Crystal; Symmetry; System; Method; Result
La2PdAs2; P63/mmc; at 1.5 GPa; r2SCAN+SOC; volume 25 Å³/atom
Ti2VSSe5; No. 156; in the Hf2VSSe5 lattice; r2SCAN+D3(BJ); "density of states within about 0.2 eV of the Fermi level 0.287 states/eV per atom; spin polarisation near the Fermi level 60.96 %; largest spin moment on one atom 1.483 μB"
VPd2Au intermetallic; No. 166; -; HISS; calculated band gap 0.0 eV
HgMgSeTe; No. 31; -; SevenNet-l3i5 (machine-learned potential); volume 32 Å³/atom